| Crystal | Symmetry | System | Functional | Result |
|---|---|---|---|---|
| monoclinic Y2BC | No. 12 | spin-orbit: if heavy | r²SCAN | r2SCAN logarithmically averaged phonon energy ħω_log, with the spin-orbit coupling correction if any 28.5 meV; λep⟨(ħω)²⟩ in r²SCAN, including any correction for spin–orbit coupling 593 meV² |
| rhombohedral SnPb6As7 | No. 148 | - | r²SCAN | mean atomic volume 25.9 Å3/atom |